Calculated properties

Formula & Symmetry & Case & Method & net μ_spin per cell [μ_B] & Largest local spin magnetic moment μ_spin [μ_B] \\
\hline
Pt1 Se3 Te1 V1 & - & I_Se (site 3 of 3) in a sheet, 16.7% I-doped & HSE06 & 1.222 & 1.413 \\
La3 Mn2 O14 Sb3 & R3̄m & Fe_Mn (8-fold site), 1 out of 4 & PBEsol & 19.02 & 4.230 \\